Computed values

amorphous Al$_2$O$_3$ with a surface OH density of 7.2 nm⁻², surface O atom (bonded to H and 2 Al; donating an H bond to O; 2.5 Å below the adsorbate-free surface's top heavy atom) beside intact adsorbed HfF4, areal coverage of 0.90 per square nanometer by r²SCAN on r²SCAN+rVV10 geometries (remark: one small patch, and a learned potential made the glass; the surface is metastable, as it has a lower form; a bond of the surface opens) → ground-state partial charge on O from Bader analysis -1.56 e, net Bader charge of the core-ionized oxygen atom, core-hole charge included -0.92 e
amorphous HfO$_2$ with a surface OH density of 6.7 nm⁻², surface O atom (bonded to 3 Hf; 3.8 Å below the adsorbate-free surface's top heavy atom) beside intact adsorbed MoOCl4, areal coverage of 0.84 per square nanometer by r²SCAN on r²SCAN+rVV10 geometries (remark: one small patch, and a learned potential made the glass; at best metastable, as a reacted form is lower; a bond of the surface opens) → ground-state partial charge on O from Bader analysis -1.28 e, net Bader charge of the core-ionized oxygen atom, core-hole charge included -0.78 e
InGaZnO4 [P2/m], Al on Ga's site next to Mg on Zn's site, Ga and Zn ordered in rows, charge 0 by r2SCAN → QTAIM charge of a single O atom 0.9 Å away from the defect centre -1.52 e, QTAIM charge of a single O atom 2.4 Å away from the defect centre -1.44 e, O Bader charge (mean of 2 atoms, 2.5 Å from defect centre) -1.39 e, QTAIM charge of a single Ga atom 2.6 Å away from the defect centre 1.92 e, QTAIM charge of a single O atom 2.6 Å away from the defect centre -1.35 e, O Bader charge (mean of 2 atoms, 2.7 Å from defect centre) -1.35 e
alpha-quartz silica, substitutional C on the O site, in the q = -2 charge state by r2SCAN → Bader charge of one O atom 3.3 Å from the defect center (lower value of the 2 types at that distance) -1.63 e, O QTAIM charge (single atom, 3.3 Å from the defect centre, higher-valued of 2 site types there) -1.54 e, QTAIM charge of a single O atom 3.7 Å away from the defect centre -1.63 e, QTAIM charge of a single O atom 3.9 Å away from the defect centre -1.63 e, QTAIM charge of a single O atom 4.3 Å away from the defect centre -1.62 e, QTAIM charge of a single O atom 4.4 Å away from the defect centre -1.62 e
silicon (100) surface in the 2×1 reconstruction with one hydrogen atom bonded to each dimer atom, O atom (in C6H15O3Si; bonded to C and Si; one of 3 alike) of the adsorbed product of the step Si-H* + Si(OEt)4 → Si-Si(OEt)3* + EtOH, areal coverage of 0.85 per square nanometer by r²SCAN on r²SCAN+rVV10 geometries (remark: the product may have lower forms) → ground-state partial charge on O from Bader analysis -1.39 e, net Bader charge of the core-ionized oxygen atom, core-hole charge included -0.79 e, core-hole-induced increase in the adsorbate's Bader electron count (overestimates CT) 0.55, max–min spread in initial-state O 1s chemical shifts among like atoms 0.06 eV
zinc oxide, H interstitial complexed with substitutional Sn on the Zn site, in the q = +1 charge state by r2SCAN → QTAIM charge of a single O atom 0.9 Å away from the defect centre -1.27 e, Zn Bader charge (mean of 2 atoms, 2.1 Å from defect centre) 1.26 e, QTAIM charge of a single Zn atom 2.2 Å away from the defect centre 1.27 e, O Bader charge (mean of 3 atoms, 3.3 Å from defect centre) -1.28 e, QTAIM charge of a single Zn atom 3.3 Å away from the defect centre 1.27 e, O Bader charge (mean of 3 atoms, 3.4 Å from defect centre) -1.28 e
Mo(110) with half a monolayer of O adsorbed at three-fold hollows in a (2×1) pattern, surface O atom (bonded to 3 Mo, and to Al of the adsorbate; 0.2 Å above the adsorbate-free surface's top heavy atom) beside intact adsorbed AlMe2Cl, areal coverage of 0.89 per square nanometer by r²SCAN on r²SCAN+rVV10 geometries (remark: at best metastable, as a reacted form is lower) → ground-state partial charge on O from Bader analysis -1.35 e, net Bader charge of the core-ionized oxygen atom, core-hole charge included -0.88 e